ωB97X-D3(BJ) gives the gas-phase ligand exchange Ti(N(CH3)2)2Cl2 + Zn(C2H5)2 → Ti(N(CH3)2)2(C2H5)Cl + Zn(C2H5)Cl a r(Ti–C) for the bond formed in the first product of 2.08 Å, a BO_Mayer(Ti–C) of the new bond in product 1 of 1.08, a q_Ti (Hirshfeld, product 1) of 0.47 e, a newly formed Zn–Cl bond distance in product 2 of 2.11 Å, a BO_Mayer(Zn–Cl) of the new bond in product 2 of 1.02 and a partial atomic charge of zinc in the second product (Hirshfeld method) of 0.50 e. ωB97X-D3(BJ) gives the reactant complex of the gas-phase ligand exchange Ti(N(CH3)2)3Cp + AlCl3 → Ti(N(CH3)2)3Cl + AlCpCl2 (in the singlet electronic state) a Ti-C internuclear distance for the bond broken in going from reactants to products of 2.34 Å, a MBO(Ti–C) for the bond broken during the reaction of 2.10, an Al-Cl internuclear distance for the bond broken in going from reactants to products of 2.13 Å, a MBO(Al–Cl) for the bond broken during the reaction of 1.04, a Ti–Cl separation for the bond created by the reaction of 3.95 Å and a MBO of the Ti–Cl bond that forms in the reaction of 0.06.